DFT results

With LDA, we obtain for Cs2LiGaH4F2 (space group C2/m) (+2% uniaxial strain along [001]) a V/N of 14.9 Å^3/atom.